Q³ α-cristobalite SiO2(101) surface (4.9 SiOH nm⁻²), band of the Si-O stretch of O bonded to C and Si (mixed with the symmetric Si-C stretch of CH3 bonded to Si; one mode per cell) at the reacting site after the step O-H* + SiMe3(OEt) → O-SiMe2(OEt)* + CH4, 1.6 nm² cell by r2SCAN+rVV10 (remark: the product may have lower forms) → average length of the bonds undergoing the stretching vibration 1.682 Å, longitudinal interatomic force constant (Cartesian IFC) of the bond 18.5 eV/Å², contrib. of named motion to band 34 %